Simulation summary

crystal & symmetry & system & theory & remark & conduction band minimum below the vacuum level [eV] \\
\hline
cubic OsCaSrH$_{6}$ & F$\bar{4}$3m, #216 & (110) surface, 5.2 Å thin film & PW91 & - & 1.88 \\
orthorhombic SnSeS & Imma, #74 & (110) surface, 8.1 Å thin film & PBE+D3(BJ) & - & 5.16 \\
monoclinic TaAlO$_{4}$ & C2/m, #12 & (110) surface, 7.2 Å thin film & DFT-PBE & - & 3.20 \\
ZnS & - & thin film exposing the (110) face, thickness ≈ 10 Å, Te substituted for the outermost S & DFT-PBEsol & - & 3.37 \\
monoclinic HSnPO$_{3}$ & Cc, #9 & 2D sheet, 2L & TPSS & - & 2.16 \\
HfTiAs2Br2 & Pm & sheet, 2 layers & DFT (LDA) & doubtful & 3.73 \\
monoclinic ordered Si$_{0.5}$Ge$_{0.5}$O$_{2}$ & P2$_{1}$, #4 & (100) surface, 8.8 Å thin film & DFT-PBEsol & - & 5.88 \\
trigonal ordered Cd$_{0.5}$Hg$_{0.5}$Te & P3m1, #156 & (11$\bar{2}$0) surface, 9.2 Å thin film & PBE+D3(BJ) & - & 3.61 \\